Computed values

Calculations on trigonal InCoTeO6 [P312] (at T = 600 K) with r2SCAN+U yield a frequency at 50% cumulative lattice thermal conductivity for 100 nm grains of 100 1/cm and a frequency at 90% cumulative lattice thermal conductivity for 100 nm grains of 263 1/cm.

With r2SCAN meta-GGA, we obtain for tetragonal C2H3InO5 [I-42d] a powder SHG coefficient of 0.09 pm/V, a largest second-harmonic generation d coefficient for all-parallel polarisations of 0.12 pm/V and a nonlinear optical Miller delta δ_M of 0.020 pm/V.

Calculations on tetragonal CaIn intermetallic [I4/mmm] with r2SCAN meta-GGA yield a u_rms of Ca along c at 298 K of 0.123 Å, a Ca RMS displacement ⊥ c at 298 K of 0.112 Å, a u_rms of In along c at 298 K of 0.124 Å and an In RMS displacement ⊥ c at 298 K of 0.114 Å.

With r2SCAN + SOC, we obtain for triclinic ordered Ge0.3125Si0.6875 [P1] (remark: The undoped crystal's own electrons and holes change the coefficient by 10 μV/K or more up to 10¹⁹ per cm³ at 900 K, and the second set's often at heavier doping and lower temperature too. Those values hang on the gap, and on giving electrons and holes the same relaxation time. r2SCAN usually makes a gap too narrow. HSE06 gives these bands a gap of 1.03 eV) an undoped electrical conductivity over relaxation time at 600 K of 0.010 ×10¹⁸ per Ω m s and an undoped electrical conductivity over relaxation time at 900 K of 0.20 ×10¹⁸ per Ω m s.

Calculations on orthorhombic Zn2PN3 [Cmc2_1] with r2SCAN meta-GGA yield a static relative permittivity of 10.5.

Calculations on tetragonal AgLaOSe [P4/nmm] (at T = 300 K) with r2SCAN meta-GGA yield a frequency at 50% cumulative lattice thermal conductivity for 100 nm grains of 126 1/cm and a frequency at 90% cumulative lattice thermal conductivity for 100 nm grains of 379 1/cm.

Calculations on monoclinic lead zirconium titanium oxide (Pb3Zr2TiO9) [Cm] with r2SCAN meta-GGA (remark: signs depend on the cell's orientation) yield a piezoelectric stress constant (e31) of 2.59 C m⁻², a piezoelectric stress constant (e32) of -0.46 C m⁻², a piezoelectric stress constant (e33) of -4.74 C m⁻² and a piezoelectric stress constant (e35) of 1.52 C m⁻².

With r2SCAN + SOC, we obtain for electron carriers in orthorhombic barium aluminum telluride (BaAl2Te4) [Cccm] a maximum S²σ/τ at 300 K of 2.3 ×10¹⁰ W/(m K² s), a maximum S²σ/τ at 600 K of 6.5 ×10¹⁰ W/(m K² s) and a maximum S²σ/τ at 900 K of 12 ×10¹⁰ W/(m K² s).

Calculations on AlSbSe3 [Cmc21] with r2SCAN meta-GGA (remark: signs depend on the cell's orientation) yield a frequency-doubling coefficient d32 of -30.0 pm/V, a frequency-doubling coefficient d31 of -19.4 pm/V and a frequency-doubling coefficient d33 of -4.45 pm/V.

With r2SCAN + SOC, we obtain for vacancy-ordered double perovskite PtCs2I6 (remark: The undoped crystal's own electrons and holes change the coefficient by 10 μV/K or more up to 10¹⁹ per cm³ at 600 K and up to 10²⁰ at 900 K, and the second set's often at heavier doping and lower temperature too. Those values, of which some even have their sign reversed, hang on the gap, and on giving electrons and holes the same relaxation time. r2SCAN usually makes a gap too narrow. HSE06 gives these bands a gap of 1.04 eV) an undoped electrical conductivity over relaxation time at 300 K of 0.00019 ×10¹⁸ per Ω m s, an undoped electrical conductivity over relaxation time at 600 K of 0.072 ×10¹⁸ per Ω m s and an undoped electrical conductivity over relaxation time at 900 K of 0.68 ×10¹⁸ per Ω m s.

With r2SCAN+rVV10 and r2SCAN, we obtain for tetragonal AlAgSiSe4 [I-4] a single-crystal elastic constant C16 of -1.2 GPa.

Calculations on orthorhombic strontium aluminum phosphide (Sr3AlP3) [Cmce] (at T = 600 K) with r2SCAN+rVV10 yield a percentage ratio of third-order to harmonic forces under classical thermal sampling of 26, a four-phonon percentage of the total scattering rate of heat-carrying phonons of 10 and a 100 × κ_C/(κ_P + κ_C) of 20.